First-principles data

Q: What does HISS give for O vacancy near the amorphous HfO<sub>2</sub>/amorphous InGaZn<sub>4</sub>O<sub>7</sub> interface (1.0 Å deep in a-HfO<sub>2</sub>, measured from interface 1) (remark: one site in one model; one charge is only metastable; the defect moves or rebonds away from this site; a lower structure may be missing; the same calculation in HSE06 missed its lab check)?
A: The (+2/+1) charge transition level above the a-InGaZn<sub>4</sub>O<sub>7</sub> VBM is 5.98 eV and the (+2/0) charge transition level above the a-InGaZn<sub>4</sub>O<sub>7</sub> VBM is 4.61 eV.